First-principles data

| compound | space group | functional | result |
|---|---|---|---|
| C₇H₁₃ClN₂O | P1̄ | r2SCAN+rVV10 | electron density of states mass 8.9 m_e; effective density of conduction states at 300 K 6.7e+20 per cm³; distance to the next conduction band 0.34 eV; hole mass 7.3 m_e; hole density of states mass 6.5 m_e; effective density of valence states at 300 K 4.1e+20 per cm³ |
| LiPd₂O₄ | Imma | DFT-r2SCAN | electron density of states mass 1.4 m_e; effective density of conduction states at 300 K 4.3e+19 per cm³; distance to the next conduction band of its spin 0.00 eV; hole mass 6.9 m_e; hole density of states mass 6.8 m_e; effective density of valence states at 300 K 4.4e+20 per cm³ |
| PbB₄O₇ | Pmn2₁ | DFT-r2SCAN | electron density of states mass 0.65 m_e; effective density of conduction states at 300 K 1.3e+19 per cm³; distance to the next conduction band 0.79 eV; hole mass 1.9 m_e; hole density of states mass 1.9 m_e; effective density of valence states at 300 K 6.7e+19 per cm³ |
| NaBePO₄ | I4̄ | DFT-r2SCAN | electron density of states mass 0.55 m_e; effective density of conduction states at 300 K 1e+19 per cm³; distance to the next conduction band 2.84 eV; hole mass 12 m_e; hole density of states mass 28 m_e; effective density of valence states at 300 K 3.7e+21 per cm³ |
| SrTiF₆ | R3̄ | DFT-r2SCAN | electron density of states mass 29 m_e; effective density of conduction states at 300 K 3.8e+21 per cm³; distance to the next conduction band 0.00 eV; hole mass 25 m_e; hole density of states mass 32 m_e; effective density of valence states at 300 K 4.5e+21 per cm³ |
| Ce(AsO₄)F | Pnma | DFT-r2SCAN | electron density of states mass 36 m_e; effective density of conduction states at 300 K 5.4e+21 per cm³; distance to the next conduction band 0.00 eV; hole mass 3.3 m_e; hole density of states mass 3.1 m_e; effective density of valence states at 300 K 1.4e+20 per cm³ |
| CsK₂CdH₅ | I4/mcm | DFT-r2SCAN | electron density of states mass 1.6 m_e; effective density of conduction states at 300 K 5e+19 per cm³; distance to the next conduction band 0.04 eV; hole mass 1.4 m_e; hole density of states mass 1.7 m_e; effective density of valence states at 300 K 5.6e+19 per cm³ |
| LiYbAlCl6 | P-31c | DFT-r2SCAN | electron density of states mass 2.9 m_e; effective density of conduction states at 300 K 1.2e+20 per cm³; distance to the next conduction band 0.17 eV; distance to the next valence band 0.00 eV |